compound & symmetry & system & functional & remark & result \\
\hline
D88 Zr₅Si₃ & - & substitutional Bi on the Zr site (8-fold site), 5% Bi doping & HISS & - & electronic DOS in a window of about ±0.4 eV centered on the Fermi energy 0.381 states/eV per atom \\
CsCl-type MnNi & - & substitutional Li on the Mn site, 1 out of 16 & r²SCAN & - & electronic DOS in a window of about ±0.4 eV centered on the Fermi energy 0.427 states/eV per atom; spin polarization P close to the Fermi level -27.39 %; total magnetization of the cell 71.87 μ_B; largest single-site spin moment (m_max) 3.834 μ_B \\
Au3In3Sb & R-3 & Cd substituting for In, 1 in 12 & HSE12s & doubtful & electronic DOS in a window of about ±0.4 eV centered on the Fermi energy 0.301 states/eV per atom \\
1T-NbS₂ & P3̄m1, no. 164 & substitutional As on the S site, 1 out of 18 & rVV10 & - & electronic DOS in a window of about ±0.4 eV centered on the Fermi energy 0.553 states/eV per atom \\
Zr₂Hf₄CN₅ & C2/m, no. 12 & - & SOGGA & - & electronic DOS in a window of about ±0.4 eV centered on the Fermi energy 0.268 states/eV per atom \\
Nb₄Ta₃CN₆ & P3m1, no. 156 & substitutional As on the N site (site 1 of 6), 16.7% As doping & LAK & - & electronic DOS in a window of about ±0.4 eV centered on the Fermi energy 0.263 states/eV per atom \\
Ni₄Co₄FeMn & Pmm2, no. 25 & - & GGA-PBEsol & doubtful & electronic DOS in a window of about ±0.4 eV centered on the Fermi energy 1.246 states/eV per atom; spin polarization P close to the Fermi level -45.49 %; VRH shear modulus G 125.5 GPa; isotropic Young's modulus in the Voigt–Reuss–Hill (VRH) scheme 316.9 GPa; largest single-site spin moment (m_max) 1.971 μ_B; MnFe₅Ni₄–MnCo₅Ni₄ mixing energy (Pmmm endmembers as reference) 2.497 meV atom⁻¹ \\
Ag2AlTe3 & Cc & Sb substituting for Te (site 3 of 3), 1 in 18 & MGGAC & doubtful: the cells may differ in a second way, such as a distortion that only some of them made, so their differences needn't come from the stated change & electronic DOS in a window of about ±0.4 eV centered on the Fermi energy 0.278 states/eV per atom \\
Ni₆BSn₂ & Fm3̄m, no. 225 & neutral antisite B on the Ni sublattice, supercell of 36 atoms & r²SCAN & - & electronic DOS in a window of about ±0.4 eV centered on the Fermi energy 0.549 states/eV per atom \\
In₉La₂Ca & P4/mmm, no. 123 & - & HSE & - & electronic DOS in a window of about ±0.4 eV centered on the Fermi energy 0.431 states/eV per atom \\
RhVAs & Pnma, no. 62 & - & r²SCAN & - & electronic DOS in a window of about ±0.4 eV centered on the Fermi energy 0.678 states/eV per atom; spin polarization P close to the Fermi level 19.45 %; largest single-site spin moment (m_max) 1.650 μ_B \\
Mn8V3FeAl4 & Pm-3m & - & vdW-DF-cx & doubtful & electronic DOS in a window of about ±0.4 eV centered on the Fermi energy 0.823 states/eV per atom; spin polarization P close to the Fermi level -49.79 %; largest single-site spin moment (m_max) 1.396 μ_B \\
Mo₆VTi & P4/mmm, no. 123 & substitutional Zr on the vanadium site, 1 out of 4 & r²SCAN & - & electronic DOS in a window of about ±0.4 eV centered on the Fermi energy 0.666 states/eV per atom \\
Ga₆Y₂La & P3̄1m, no. 162 & neutral antisite La on the Y sublattice, supercell of 27 atoms & GGA-PBEsol & - & electronic DOS in a window of about ±0.4 eV centered on the Fermi energy 0.499 states/eV per atom \\
Sb₆S₂Se₂Te₅ & P1̄, no. 2 & - & BEEF-vdW & doubtful & electronic DOS in a window of about ±0.4 eV centered on the Fermi energy 0.099 states/eV per atom \\
RuY₃Ba & P6₃/mmc, no. 194 & neutral Ru vacancy, supercell of 30 atoms & r²SCAN & - & electronic DOS in a window of about ±0.4 eV centered on the Fermi energy 1.005 states/eV per atom \\
Cu₅RuTi₆ & P4mm, no. 99 & neutral Ti vacancy (site 6 of 6), supercell of 48 atoms & GGA-PBEsol & - & electronic DOS in a window of about ±0.4 eV centered on the Fermi energy 0.724 states/eV per atom \\
NiIrY₂ & P4/mmm, no. 123 & neutral antisite Ir on the Ni sublattice, supercell of 32 atoms & TASK & - & electronic DOS in a window of about ±0.4 eV centered on the Fermi energy 0.477 states/eV per atom \\
Ga₃InMgBa & P3m1, no. 156 & - & GGA-PBEsol & - & electronic DOS in a window of about ±0.4 eV centered on the Fermi energy 0.485 states/eV per atom; BaMgGa₄–BaMgIn₄ mixing energy (P6/mmm endmembers as reference) 17.08 meV atom⁻¹ \\
A15 IrMo₃ & - & substitutional Zn on the Ir site, 1 out of 8 & SOGGA & - & electronic DOS in a window of about ±0.4 eV centered on the Fermi energy 0.977 states/eV per atom \\
SnYMg₁₄ & Amm2, no. 38 & substitutional Ag on the Mg site (site 4 of 7), 1 out of 42 & OFR2 & - & electronic DOS in a window of about ±0.4 eV centered on the Fermi energy 0.460 states/eV per atom \\
Ru3PtGa4 & R-3m & Si substituting for Ga (14-fold site), 1 in 16 & HSE & - & electronic DOS in a window of about ±0.4 eV centered on the Fermi energy 0.186 states/eV per atom \\
K3ZrNb2O9 & P-3m1 & neutral Zr interstitial, 30-atom cell & EV93 & - & electronic DOS in a window of about ±0.4 eV centered on the Fermi energy 0.222 states/eV per atom \\
Ag₄K₃CsF₁₂ & P422, no. 89 & - & GGA-PBEsol & - & electronic DOS in a window of about ±0.4 eV centered on the Fermi energy 0.269 states/eV per atom; CsAgF₃–KAgF₃ mixing energy (I4/mcm endmembers as reference) 0.338 meV atom⁻¹ \\